Calculated properties

SnAuSb$_{2}$ (Cmmm, no. 65), 2 GPa / PET-OMat-S (machine-learned potential) / volume per atom 25.7 Å³ per atom
AgV$_{3}$Hf$_{2}$ (R$\bar{3}$m, no. 166) / DFT (r2SCAN) / volume per atom 16.7 Å³ per atom
ordered In$_{0.5}$Al$_{0.5}$P$_{0.5}$As$_{0.5}$ (P3m1, no. 156), -4.5% [1$\bar{1}$00] uniaxial strain, lateral dimensions fixed / DSH / calculated band-gap energy 1.89 eV
CaAs$_{2}$N$_{4}$ (Cc, no. 9) / DFT (PBEsol) / compression modulus 72 GPa
Ca2MgS3 (P-3m1) / PET-OMAD-S (machine-learned potential) (remark: without LO-TO splitting) / highest phonon wavenumber at q = 0 (without LO–TO splitting) 341 cm^-1
ordered Cs$_{2}$S$_{0.5}$Te$_{0.5}$ (R$\bar{3}$m, no. 166) / PBEsol0 / calculated band-gap energy 3.30 eV
Al$_{2}$CoRu (Cmmm, no. 65) / hybrid DFT (HSE06) / density of states within about 0.2 eV of the Fermi energy 0.235 states/eV per atom
zinc-blende Si$_{0.5}$Ge$_{0.5}$ / MS0 / volume per atom 21.2 Å³ per atom
rock-salt barium selenide / PET-OMAD-S (machine-learned potential) / compression modulus 39 GPa; vs expt.: bulk modulus 39.6 GPa (298 K, isothermal)
Zn$_{4}$LaBa (P6/mmm, no. 191) / r2SCAN+D4 (remark: doubtful: it includes the strain energy of another functional's geometry) / formation energy -0.30 eV/atom
cubic CsO$_{4}$Cl / DFT (LDA) / calculated band-gap energy 5.47 eV
ordered Ac$_{2}$Se$_{1.5}$S$_{0.5}$Te (Cm, no. 8), +0.5% [010] uniaxial strain / DFT (PBEsol) / frequency of the lowest Γ-point optical mode (negative values denote imaginary frequencies) 39.17 cm^-1